Relaxed structures from a DFT study of Be on Ga's site at the threading screw (c-type) dislocation in GaN (P63mc)

They can include metastable forms and reference structures, such as a clean host or a free molecule. Learned potentials proposed many of the starting structures, and made any amorphous part.

The defect in the dipole's cell (BeGa335N336, net moment 1 μB), relaxed in r2SCAN:
672
Lattice="17.5781 -19.2567 2.5678 20.6375 19.2567 -2.5087 0 0 10.3674" pbc="T T T"
N 15.377 13.299 -1.388
N 16.964 10.534 -1.336
N 23.31 10.564 -1.297
N 24.893 13.329 -1.289
N 20.137 10.552 -1.239
N 18.544 13.312 -1.189
N 21.719 13.325 -1.16
N 20.113 16.084 -0.954
N 23.29 16.093 -0.995
Ga 13.748 8.697 -0.914
Ga 26.517 8.729 -0.872
Ga 15.345 11.451 -0.797
Ga 15.343 5.947 -0.655
Ga 24.909 5.996 -0.654
Ga 16.939 8.702 -0.68
Ga 23.324 8.731 -0.656
Ga 24.923 11.477 -0.726
Ga 20.133 8.717 -0.592
Ga 18.534 11.459 -0.616
Ga 21.728 11.472 -0.593
Ga 16.934 14.208 -0.573
Ga 18.539 5.962 -0.503
Ga 21.727 5.979 -0.501
Ga 20.125 14.214 -0.462
Ga 23.319 14.223 -0.51
N 4.248 3.241 -0.258
Ga 16.953 3.21 -0.323
Ga 20.143 3.223 -0.271
Ga 23.32 3.244 -0.33
Ga 18.515 16.96 -0.252
Ga 21.701 16.966 -0.233
Ga 12.198 0.458 0.021
Ga 15.386 0.464 -0.006
Ga 18.573 0.468 0.008
Ga 21.75 0.483 0.02
Ga 24.904 0.522 -0.006
N 32.777 3.216 -0.05
N 7.495 3.23 0.055
N 9.263 0.386 0.233
Ga 2.629 2.289 0.221
Ga 5.826 2.286 0.348
Ga 34.43 2.27 0.342
Ga 23.39 -2.26 0.388
N 28.261 -3.159 0.496
Ga 13.825 -2.288 0.482
Ga 31.155 2.349 0.547
N 9.052 5.951 0.501
N 31.207 5.969 0.485
Ga 26.584 -2.221 0.631
N 29.474 3.286 0.667
N 10.618 8.705 0.697
N 29.649 8.73 0.75
Ga 24.986 -5.006 0.787
N 8.947 -3.15 0.777
N 10.739 3.213 0.806
Ga 32.855 5.024 0.821
N 7.429 -5.93 0.923
Ga 12.242 -5.029 0.909
Ga 10.633 -2.248 0.938
Ga 9.05 2.383 0.87
Ga 7.392 5.031 0.869
N 12.221 5.944 0.973
N 28.038 5.987 0.959
N 13.791 8.697 1.042
Ga 10.647 -7.78 1.145
Ga 26.568 -7.78 1.083
Ga 8.984 7.778 1.149
N 26.476 8.739 1.084
Ga 28.154 -4.996 1.195
N 31.378 -3.17 1.157
N 15.388 11.441 1.156
N 24.895 11.499 1.229
N 5.812 -3.166 1.314
N 15.371 5.919 1.302
N 24.895 5.959 1.301
N 16.962 8.686 1.275
N 23.309 8.723 1.298
N 18.551 11.462 1.337
Ga 29.737 -7.791 1.449
Ga 9.062 -4.989 1.365
N 13.801 3.135 1.44
N 26.477 3.18 1.368
Ga 10.581 5.022 1.39
Ga 29.694 5.062 1.352
N 20.135 8.706 1.362
N 21.722 11.481 1.36
N 16.974 14.221 1.38
N 23.306 14.253 1.445
Ga 7.477 -7.776 1.505
N 34.517 -3.172 1.514
N 18.55 5.932 1.452
N 21.726 5.947 1.454
Ga 12.161 7.785 1.538
N 20.136 14.236 1.491
Ga 29.748 -2.21 1.564
N 16.973 3.164 1.634
N 23.332 3.183 1.627
Ga 28.104 7.814 1.57
Ga 13.754 10.534 1.649
Ga 31.327 -5.04 1.692
N 7.162 -0.374 1.661
N 28.299 0.379 1.678
N 20.154 3.178 1.686
Ga 26.518 10.571 1.726
N 18.546 16.993 1.702
N 21.712 17.002 1.722
Ga 5.875 -5.033 1.786
N 1.02 -0.409 1.842
N 4.162 -0.391 1.8
N 32.875 -0.38 1.844
Ga 26.524 5.067 1.849
Ga 15.345 7.78 1.842
Ga 15.368 13.256 1.843
Ga 7.396 -2.255 1.888
N 36.062 -0.41 1.899
Ga 28.137 2.341 1.87
Ga 13.75 5.025 1.87
Ga 24.926 7.815 1.865
Ga 16.949 10.526 1.895
Ga 23.331 10.562 1.933
Ga 24.926 13.32 1.939
N 29.561 -0.272 2.046
N 12.252 0.288 1.976
N 15.415 0.392 1.95
N 18.593 0.417 1.965
N 21.782 0.425 1.977
N 24.992 0.418 1.957
Ga 18.542 7.79 2.002
Ga 21.735 7.805 2.01
Ga 20.138 10.546 1.992
Ga 18.542 13.285 2.04
Ga 32.906 -2.293 2.149
Ga 12.23 2.217 2.054
Ga 16.948 5.04 2.101
Ga 23.334 5.061 2.099
Ga 21.732 13.303 2.069
N 18.607 -16.023 2.237
Ga 4.247 -2.28 2.184
N 2.62 2.352 2.177
Ga 20.143 5.05 2.17
Ga 23.32 16.058 2.233
N 15.386 -16.031 2.28
N 17.018 -2.339 2.28
N 20.212 -2.326 2.264
N 23.418 -2.32 2.346
Ga 8.805 0.341 2.306
Ga 15.381 2.285 2.32
Ga 24.943 2.323 2.304
N 34.443 2.346 2.298
N 5.805 2.379 2.297
Ga 20.127 16.043 2.274
N 13.837 -2.364 2.434
Ga 18.564 2.298 2.401
Ga 21.752 2.31 2.404
N 16.997 -13.29 2.489
N 20.211 -13.283 2.502
N 18.614 -5.072 2.485
N 21.814 -5.06 2.535
N 13.78 -13.294 2.635
N 18.606 -10.549 2.6
N 17.008 -7.815 2.627
N 20.213 -7.806 2.615
N 15.417 -5.084 2.584
N 26.655 -2.324 2.606
Ga 2.598 0.463 2.58
Ga 5.716 0.473 2.58
Ga 37.652 0.455 2.649
Ga 31.376 0.575 2.629
N 31.215 2.447 2.565
N 23.425 -13.288 2.687
N 15.397 -10.556 2.677
N 21.815 -10.543 2.68
N 25.014 -5.041 2.743
Ga 17.007 -0.455 2.702
Ga 20.187 -0.445 2.706
Ga 23.379 -0.43 2.733
Ga 34.481 0.45 2.66
Ga 17.006 -16.972 2.782
N 13.808 -7.821 2.794
N 23.415 -7.795 2.755
Ga 13.846 -0.462 2.753
Ga 26.589 -0.412 2.765
N 8.964 2.268 2.826
N 7.422 5.06 2.823
N 32.84 5.099 2.775
N 12.19 -10.544 2.909
N 25.016 -10.548 2.915
N 12.231 -5.094 2.861
N 10.679 -2.424 2.898
Ga 18.603 -14.221 3.046
N 26.603 -7.794 3.039
Ga 18.617 -3.203 2.979
Ga 21.805 -3.188 3.017
Ga 4.202 3.213 2.968
Ga 15.408 -14.229 3.103
Ga 21.791 -14.22 3.139
N 10.606 -7.774 3.102
Ga 15.443 -3.214 3.067
Ga 10.716 -0.537 3.107
N 9.03 7.767 3.107
Ga 17.011 -11.474 3.228
Ga 20.2 -11.465 3.233
Ga 17.026 -5.964 3.202
Ga 20.209 -5.952 3.182
N 28.202 -5.054 3.153
Ga 25.006 -3.159 3.192
Ga 32.875 3.213 3.156
Ga 15.426 -8.725 3.338
Ga 18.612 -8.714 3.252
Ga 21.797 -8.705 3.32
Ga 23.393 -5.938 3.312
N 9.009 -4.994 3.326
Ga 7.377 3.178 3.267
N 29.627 5.048 3.301
Ga 13.82 -11.476 3.379
Ga 23.383 -11.467 3.399
N 29.784 -7.798 3.406
Ga 13.851 -5.98 3.383
Ga 12.301 -3.244 3.364
N 10.627 4.97 3.352
Ga 24.974 -8.71 3.538
N 7.431 -7.755 3.462
N 29.925 -2.464 3.5
N 12.203 7.751 3.496
N 28.065 7.796 3.527
Ga 12.235 -8.713 3.57
Ga 26.558 -5.948 3.61
N 31.411 -5.085 3.641
N 13.788 10.527 3.605
Ga 10.645 -11.471 3.688
Ga 10.654 -5.938 3.728
N 5.843 -4.981 3.744
Ga 28.193 -3.228 3.721
Ga 8.978 5.924 3.725
Ga 31.287 5.944 3.719
N 26.485 10.565 3.682
N 7.429 -2.173 3.847
N 27.966 2.247 3.811
N 13.796 4.984 3.828
N 26.472 5.041 3.805
N 15.375 7.762 3.798
N 24.895 7.802 3.818
N 16.963 10.533 3.848
N 15.373 13.3 3.795
Ga 9.061 -8.697 3.909
Ga 28.148 -8.714 3.871
Ga 29.638 3.228 3.898
Ga 10.571 8.697 3.924
N 20.138 10.549 3.945
N 23.311 10.562 3.887
N 24.894 13.328 3.895
Ga 29.747 -5.97 4.039
Ga 9.078 -3.168 3.981
N 12.243 2.175 3.999
Ga 10.565 3.136 3.999
N 18.552 7.778 3.955
N 21.725 7.794 3.963
Ga 29.703 8.718 3.978
N 18.546 13.306 3.994
N 21.72 13.322 4.024
Ga 7.477 -5.932 4.15
N 32.985 -2.276 4.095
N 4.254 -2.233 4.14
Ga 29.745 -0.667 4.125
N 16.967 5.01 4.056
N 20.141 5.026 4.123
N 23.308 5.039 4.051
Ga 12.153 5.929 4.2
Ga 28.118 5.974 4.204
N 20.114 16.081 4.23
N 23.29 16.092 4.189
N 15.385 2.245 4.274
N 24.887 2.288 4.256
Ga 13.748 8.696 4.269
Ga 26.521 8.729 4.313
Ga 31.387 -3.302 4.405
N 18.562 2.264 4.356
N 21.734 2.276 4.358
Ga 15.343 11.45 4.386
Ga 5.895 -3.177 4.539
N 2.646 0.502 4.532
N 5.85 0.535 4.512
Ga 15.343 5.947 4.529
Ga 24.926 5.986 4.526
Ga 16.94 8.701 4.504
Ga 23.329 8.727 4.527
Ga 24.924 11.476 4.458
N 31.337 0.422 4.588
N 34.502 0.483 4.612
N 37.676 0.492 4.603
Ga 26.526 3.253 4.612
Ga 20.134 8.716 4.592
Ga 18.536 11.456 4.568
Ga 21.73 11.469 4.591
Ga 16.936 14.199 4.611
N 17.006 -16.915 4.738
Ga 34.526 -3.234 4.739
N 13.778 -0.511 4.71
N 16.98 -0.492 4.657
N 20.164 -0.481 4.66
N 23.324 -0.475 4.686
N 26.425 -0.463 4.725
Ga 13.743 3.197 4.662
Ga 18.541 5.962 4.681
Ga 21.733 5.978 4.683
Ga 20.126 14.211 4.722
Ga 23.32 14.222 4.674
N 18.603 -3.226 4.934
Ga 7.506 -0.405 4.9
N 4.253 3.242 4.925
Ga 16.954 3.211 4.861
Ga 20.146 3.224 4.914
Ga 23.329 3.246 4.854
Ga 18.514 16.954 4.932
N 18.603 -14.172 5.001
N 15.394 -3.234 5.024
N 21.81 -3.219 4.974
Ga 4.257 -0.449 5.034
Ga 28.025 0.545 4.963
Ga 21.701 16.965 4.951
N 15.401 -14.176 5.059
N 21.801 -14.165 5.093
N 20.215 -5.962 5.136
Ga 1.056 -0.46 5.071
Ga 32.907 -0.511 5.054
Ga 36.088 -0.472 5.129
N 10.465 -0.407 5.087
N 32.856 3.234 5.093
N 17.005 -11.441 5.182
N 20.209 -11.436 5.186
N 18.611 -8.702 5.206
N 17.007 -5.968 5.157
N 25.021 -3.21 5.153
Ga 12.198 0.459 5.205
Ga 15.386 0.465 5.178
Ga 18.57 0.469 5.192
Ga 21.743 0.484 5.203
Ga 24.887 0.521 5.182
N 7.497 3.23 5.239
N 13.802 -11.441 5.335
N 15.404 -8.706 5.292
N 21.817 -8.701 5.275
N 13.796 -5.967 5.34
N 23.424 -5.958 5.269
N 12.167 -3.209 5.328
N 23.411 -11.447 5.353
N 9.264 0.387 5.417
Ga 2.636 2.289 5.405
Ga 15.415 -16.057 5.502
Ga 18.601 -16.049 5.464
N 12.196 -8.706 5.528
N 25.016 -8.716 5.495
Ga 17.008 -2.286 5.508
Ga 20.196 -2.278 5.492
Ga 5.829 2.286 5.532
Ga 34.474 2.272 5.528
N 10.602 -11.466 5.648
N 26.618 -5.956 5.569
Ga 23.383 -2.259 5.57
Ga 17.007 -13.303 5.717
Ga 20.192 -13.295 5.73
N 10.589 -5.938 5.688
Ga 18.611 -5.036 5.714
N 28.239 -3.177 5.679
Ga 13.825 -2.286 5.666
Ga 31.339 2.212 5.735
N 31.213 5.944 5.683
N 9.052 5.951 5.684
Ga 18.605 -10.545 5.83
N 28.196 -8.728 5.829
Ga 20.204 -7.787 5.844
Ga 15.425 -5.042 5.814
Ga 21.799 -5.027 5.764
Ga 26.56 -2.232 5.805
N 29.622 3.191 5.829
Ga 13.825 -13.303 5.864
Ga 23.376 -13.302 5.913
Ga 15.42 -10.55 5.907
Ga 21.792 -10.542 5.909
N 9.017 -8.701 5.866
Ga 17.017 -7.794 5.858
N 10.619 8.705 5.881
N 29.657 8.725 5.934
Ga 13.83 -7.796 6.024
Ga 23.39 -7.783 5.984
N 29.786 -5.957 5.996
Ga 24.98 -5.013 5.971
N 8.947 -3.148 5.96
N 10.74 3.213 5.991
Ga 32.868 5.004 6.013
Ga 12.234 -10.55 6.14
Ga 24.977 -10.553 6.143
N 7.428 -5.927 6.107
Ga 12.242 -5.027 6.092
Ga 10.633 -2.247 6.122
Ga 9.051 2.384 6.054
Ga 7.393 5.032 6.053
N 12.221 5.944 6.157
N 28.087 5.95 6.159
N 13.791 8.697 6.225
Ga 10.649 -7.774 6.329
Ga 26.565 -7.784 6.266
N 31.356 -3.165 6.342
Ga 8.984 7.779 6.333
N 26.488 8.726 6.267
N 15.388 11.441 6.34
Ga 28.145 -5.007 6.376
N 24.899 11.494 6.413
Ga 9.062 -4.987 6.549
N 5.812 -3.165 6.498
N 15.372 5.919 6.486
N 24.909 5.952 6.48
N 16.963 8.687 6.458
N 20.137 8.706 6.546
N 23.314 8.72 6.481
N 18.551 11.464 6.521
N 21.723 11.48 6.544
Ga 29.736 -7.794 6.633
N 13.802 3.135 6.623
N 26.558 3.163 6.568
Ga 10.582 5.023 6.574
Ga 29.717 4.958 6.586
N 18.552 5.932 6.636
N 21.732 5.946 6.637
N 16.971 14.226 6.566
N 23.306 14.252 6.629
Ga 7.477 -7.772 6.689
N 34.522 -3.189 6.696
Ga 29.702 -2.217 6.723
Ga 12.162 7.785 6.722
Ga 28.119 7.795 6.747
N 20.134 14.237 6.675
N 7.163 -0.373 6.845
N 16.975 3.164 6.818
N 23.348 3.184 6.81
Ga 13.754 10.534 6.833
Ga 31.32 -5.04 6.87
N 28.228 0.423 6.94
N 20.16 3.178 6.87
Ga 26.523 10.562 6.909
N 18.538 16.995 6.886
N 21.708 17.003 6.906
Ga 5.875 -5.032 6.97
N 1.024 -0.411 7.026
N 4.164 -0.391 6.984
N 32.896 -0.434 7.02
Ga 26.539 5.052 7.025
Ga 15.345 7.781 7.026
Ga 24.932 7.809 7.046
Ga 15.366 13.256 7.026
Ga 7.396 -2.255 7.072
N 36.071 -0.419 7.086
N 15.415 0.393 7.134
N 18.591 0.417 7.149
N 24.971 0.421 7.143
Ga 28.273 2.371 7.131
Ga 13.751 5.025 7.054
Ga 16.949 10.526 7.078
Ga 23.332 10.56 7.117
Ga 24.927 13.318 7.122
N 12.252 0.288 7.16
N 21.777 0.427 7.161
Ga 12.231 2.217 7.238
Ga 18.543 7.79 7.186
Ga 21.738 7.805 7.193
Ga 20.138 10.547 7.175
Ga 18.54 13.288 7.224
Ga 32.908 -2.32 7.33
N 29.465 -0.295 7.281
Ga 16.95 5.04 7.285
Ga 23.342 5.061 7.282
Ga 21.731 13.303 7.252
N 18.619 -16.02 7.419
Ga 4.247 -2.28 7.368
N 20.21 -2.325 7.448
N 2.626 2.352 7.361
Ga 20.146 5.051 7.354
Ga 23.318 16.059 7.416
N 15.416 -16.025 7.456
N 17.017 -2.339 7.463
N 23.415 -2.317 7.53
Ga 8.805 0.342 7.49
Ga 15.382 2.286 7.503
Ga 24.971 2.325 7.469
N 34.493 2.337 7.482
N 5.808 2.38 7.481
Ga 20.121 16.045 7.457
N 13.837 -2.364 7.618
Ga 18.567 2.299 7.585
Ga 21.762 2.311 7.586
N 31.405 2.306 7.61
N 17.002 -13.288 7.672
N 20.214 -13.282 7.685
N 18.614 -5.071 7.669
N 21.814 -5.06 7.719
N 13.787 -13.292 7.822
N 18.608 -10.548 7.783
N 17.009 -7.815 7.811
N 20.213 -7.805 7.798
N 15.417 -5.084 7.768
N 26.647 -2.316 7.787
Ga 34.479 0.443 7.832
Ga 2.6 0.463 7.763
Ga 5.716 0.474 7.764
Ga 31.396 0.514 7.818
Ga 37.654 0.454 7.832
N 23.427 -13.287 7.87
N 15.399 -10.555 7.862
N 21.816 -10.542 7.864
N 23.416 -7.794 7.939
N 25.013 -5.039 7.928
Ga 13.846 -0.462 7.937
Ga 17.007 -0.455 7.886
Ga 20.185 -0.444 7.89
Ga 23.372 -0.426 7.917
Ga 26.571 -0.401 7.92
Ga 17.023 -16.971 7.965
N 13.807 -7.823 7.979
N 12.231 -5.094 8.045
N 8.966 2.269 8.01
N 7.423 5.061 8.007
N 32.829 5.06 7.972
N 12.19 -10.549 8.097
N 25.017 -10.547 8.099
N 10.679 -2.424 8.082
Ga 18.607 -14.22 8.231
N 26.602 -7.794 8.223
Ga 18.616 -3.202 8.163
Ga 21.804 -3.187 8.2
Ga 4.205 3.213 8.152
Ga 15.415 -14.229 8.289
Ga 21.793 -14.219 8.323
N 10.607 -7.776 8.286
N 28.2 -5.056 8.336
Ga 15.443 -3.214 8.251
Ga 10.716 -0.538 8.291
Ga 32.875 3.166 8.341
N 9.031 7.768 8.291
Ga 17.013 -11.473 8.412
Ga 20.201 -11.464 8.417
Ga 18.612 -8.713 8.436
Ga 17.026 -5.964 8.386
Ga 20.209 -5.951 8.365
Ga 25.003 -3.155 8.375
Ga 15.427 -8.726 8.522
Ga 21.798 -8.704 8.504
Ga 23.393 -5.937 8.496
N 9.009 -4.995 8.51
Ga 12.301 -3.245 8.548
Ga 7.378 3.179 8.451
N 10.627 4.971 8.536
Ga 13.822 -11.478 8.565
Ga 23.384 -11.466 8.583
N 7.433 -7.758 8.647
N 29.783 -7.797 8.59
Ga 13.85 -5.982 8.567
N 29.561 4.885 8.569
Ga 24.974 -8.71 8.722
N 29.917 -2.471 8.688
N 12.203 7.752 8.68
N 28.059 7.794 8.703
Ga 12.233 -8.718 8.756
Ga 26.556 -5.949 8.794
N 31.41 -5.085 8.82
N 13.789 10.528 8.789
Ga 10.643 -11.494 8.88
Ga 10.654 -5.94 8.912
N 5.844 -4.982 8.928
Ga 28.177 -3.233 8.902
Ga 8.978 5.925 8.909
Ga 31.224 5.862 8.898
N 26.485 10.564 8.864
N 7.428 -2.173 9.031
N 13.795 4.984 9.011
N 26.437 5.051 8.981
N 15.375 7.762 8.982
N 24.889 7.807 9.001
Ga 9.063 -8.703 9.094
Ga 28.148 -8.714 9.055
N 28.018 2.358 9.06
N 18.551 7.778 9.139
N 21.722 7.795 9.146
Ga 10.571 8.699 9.108
Ga 29.746 -5.97 9.224
Ga 9.078 -3.169 9.165
N 12.243 2.175 9.183
Ga 10.565 3.136 9.183
N 16.966 5.01 9.239
N 23.299 5.039 9.235
Ga 29.701 8.705 9.159
Ga 7.477 -5.934 9.334
N 32.97 -2.267 9.284
N 4.252 -2.233 9.324
Ga 29.745 -0.69 9.279
N 20.137 5.025 9.307
N 24.868 2.279 9.424
Be 29.167 3.469 9.446
Ga 12.153 5.93 9.383
Ga 28.093 5.976 9.368
N 15.384 2.245 9.457
N 18.56 2.263 9.539
N 21.729 2.273 9.54
Ga 31.387 -3.309 9.593
Ga 5.893 -3.177 9.723
N 2.639 0.502 9.717
N 5.847 0.535 9.697
N 16.982 -0.493 9.841
N 20.17 -0.482 9.845
N 31.248 0.427 9.811
N 34.463 0.484 9.791
N 37.66 0.492 9.787
Ga 13.743 3.197 9.845
Ga 26.466 3.275 9.78
N 17.024 -16.918 9.922
Ga 34.516 -3.226 9.925
N 13.779 -0.511 9.894
N 23.34 -0.475 9.873
N 26.48 -0.433 9.888
N 18.605 -3.227 10.118
Ga 7.504 -0.405 10.083
Ga 28.011 0.673 10.092
N 15.402 -14.179 10.245
N 18.605 -14.172 10.186
N 15.394 -3.236 10.208
N 21.815 -3.218 10.157
Ga 4.253 -0.449 10.217
N 21.802 -14.164 10.277
N 17.007 -5.969 10.341
N 20.217 -5.961 10.32
N 25.039 -3.195 10.338
Ga 1.047 -0.458 10.254
Ga 32.866 -0.494 10.253
Ga 36.066 -0.467 10.308
N 10.464 -0.408 10.271
N 17.004 -11.441 10.366
N 20.209 -11.435 10.37
N 18.611 -8.702 10.39
N 13.795 -11.452 10.519
N 23.412 -11.446 10.537
N 15.401 -8.71 10.477
N 21.819 -8.699 10.459
N 13.793 -5.972 10.524
N 23.428 -5.953 10.453
N 12.167 -3.21 10.512
Ga 18.608 -16.049 10.648
Ga 15.431 -16.061 10.688
N 12.19 -8.723 10.713
N 25.018 -8.712 10.679
Ga 17.008 -2.287 10.692
Ga 20.199 -2.279 10.675
N 10.584 -11.515 10.837
N 26.625 -5.949 10.754
Ga 17.006 -13.303 10.901
Ga 20.193 -13.294 10.914
N 10.589 -5.942 10.872
Ga 18.611 -5.037 10.898
Ga 21.801 -5.026 10.948
Ga 13.81 -13.317 11.044
Ga 18.604 -10.545 11.013
N 28.197 -8.726 11.013
Ga 17.015 -7.796 11.041
Ga 20.204 -7.787 11.028
Ga 15.423 -5.045 10.998
Ga 23.377 -13.3 11.096
Ga 15.414 -10.556 11.09
Ga 21.793 -10.54 11.092
N 9.018 -8.71 11.05
Ga 13.824 -7.805 11.207
Ga 23.392 -7.78 11.167
N 29.791 -5.952 11.18
Ga 12.217 -10.577 11.319
Ga 24.978 -10.551 11.326
